(11-20) InAlSbBi surface (R3m, no. 160), 9.2 Å film by SCAN (remark: doubtful: it includes the strain energy of another functional's geometry) => specific surface energy 0.48 J/m²
niobium(IV) sulfide (NbS2) (P4_2/mnm, no. 136), (100)-oriented surface, 9.0 Å film by PET-OMAD-S (machine-learned potential) => specific surface energy 0.57 J/m²
(0001) hcp cobalt metal surface (P6_3/mmc, no. 194), 7.9 Å film by DFT-PBEsol => specific surface energy 2.51 J/m²; vs experiment: Co (β (HCP), P63/mmc): mean surface energy 2.1 J/m²
(100) ordered Sn0.5Ge0.5O2 surface (P-42_1m, no. 113), 9.2 Å film by SevenNet-0+D3(BJ) (machine-learned potential) => specific surface energy 1.19 J/m²
(11-20) Au2Ba surface (P6/mmm, no. 191), 9.6 Å film by DFT-r2SCAN (remark: doubtful: it includes the strain energy of another functional's geometry) => specific surface energy 0.70 J/m²
HfTiO4 (I-4m2), (100) surface, 7.8 Å film by DFT-PBEsol => specific surface energy 0.76 J/m²
(110) LiInO surface (P4/mmm, no. 123), 10.4 Å film by MACE-MPA-0 (machine-learned potential) => specific surface energy 0.57 J/m²
indium monoiodide (InI) (Cmcm, no. 63), (001)-oriented surface, 14.1 Å film by DFT-PBEsol => specific surface energy 0.19 J/m²
nickel diarsenide (NiAs2) (Fm-3m, no. 225), (311)-oriented surface, 8.8 Å film by DFT (LDA) => specific surface energy 1.17 J/m²
Li2SbNbO6 (Amm2), (010) surface, 13.3 Å film by DFT-PBEsol => specific surface energy 0.12 J/m²
(010) AlGa2As3 surface (Imm2, no. 44), 6.1 Å film by BLYP+D3(BJ) (remark: doubtful: it includes the strain energy of another functional's geometry) => specific surface energy 0.97 J/m²
C2Si (P3m1), (11-20) surface, 7.4 Å film by Tersoff (force field) => specific surface energy 1.36 J/m²